Calculated properties

| Crystal | Symmetry | Functional | Result |
|---|---|---|---|
| Ca₂Hf₃S₈ | C2/m | r2SCAN + SOC | valence spin splitting 0.00 meV; valence spin splitting coefficient α 0.00 eV Å; conduction spin splitting 0.00 meV; conduction spin splitting coefficient α 0.00 eV Å |
| Li₂CaNb₂O₇ | Imm2 | r2SCAN + SOC | valence spin splitting 0.00 meV; conduction spin splitting 5 meV; conduction spin splitting coefficient α 0.14 eV Å |
| ZrH₂S | R3m | r2SCAN + SOC | valence spin splitting 0.00 meV; valence spin splitting coefficient α 0.18 eV Å; conduction spin splitting 29 meV |
| Cs3Na2SnP3 | Cmce | r2SCAN + SOC | valence spin splitting 0.00 meV; valence spin splitting coefficient α 0.00 eV Å; conduction spin splitting 0.00 meV; conduction spin splitting coefficient α 0.00 eV Å |
| Ba₃MgNb₂O₉ (barium magnesium niobium oxide) | P-3m1 | r2SCAN + SOC | valence spin splitting 0.00 meV; valence spin splitting coefficient α 0.00 eV Å; conduction spin splitting 0.00 meV; conduction spin splitting coefficient α 0.00 eV Å |
| K₄SnSe₄ | Pnma | r2SCAN + SOC | valence spin splitting 0.00 meV; valence spin splitting coefficient α 0.00 eV Å; conduction spin splitting 0.00 meV; conduction spin splitting coefficient α 0.00 eV Å |
| Cs₃In₂Cl₉ | R-3c | r2SCAN + SOC | valence spin splitting 0.00 meV; valence spin splitting coefficient α 0.00 eV Å; conduction spin splitting 0.00 meV; conduction spin splitting coefficient α 0.00 eV Å |
| Tl₂PO₃ | Pbca | r2SCAN + SOC | valence spin splitting 0.00 meV; valence spin splitting coefficient α 0.00 eV Å; conduction spin splitting 0.00 meV; conduction spin splitting coefficient α 0.00 eV Å |
| Li₂AlF₅ | Cmcm | r2SCAN + SOC | valence spin splitting 0.00 meV; valence spin splitting coefficient α 0.00 eV Å; conduction spin splitting 0.00 meV; conduction spin splitting coefficient α 0.00 eV Å |
| C₁₄H₁₃BrClN₃O₃ | P-1 | r2SCAN + SOC | valence spin splitting 0.00 meV; valence spin splitting coefficient α 0.00 eV Å; conduction spin splitting 0.00 meV; conduction spin splitting coefficient α 0.00 eV Å |
| Ir₂Cd₃H₁₂ | P1 | r2SCAN + SOC | valence spin splitting 35 meV; valence spin splitting coefficient α 0.30 eV Å; conduction spin splitting 13 meV; conduction spin splitting coefficient α 0.10 eV Å |
| C₁₄H₁₁ClN₄O₂S | P-1 | r2SCAN + SOC | valence spin splitting 0.00 meV; valence spin splitting coefficient α 0.00 eV Å; conduction spin splitting 0.00 meV; conduction spin splitting coefficient α 0.00 eV Å |